Computed values

Compound, Space group, System, Functional, Result
Nb2CSe2, No. 166, started as R-3m, r²SCAN+D3(BJ), mean density of states in a window of roughly ±0.2 eV centred on EF 0.217 states/eV per atom; total-energy difference E − E_P-3m1 2.63 meV per atom
Zr3GaN (zirconium gallium nitride), No. 63, -1% uniaxial strain along [001], r2SCAN, mean density of states in a window of roughly ±0.2 eV centred on EF 0.535 states/eV per atom; ΔE vs. the undeformed cell 1.333 meV per atom; longitudinal stress in uniaxial tension (+) or compression (−) -2.439 GPa